First-principles data

Crystal, Space group, Method, Result
Ti₂ZnBaN₄, #40, r2SCAN, E_form -1.3 eV/atom
Mn₃Dy₂Si, #166, r2SCAN, modulus of elasticity in shear 50 GPa; Young modulus 121 GPa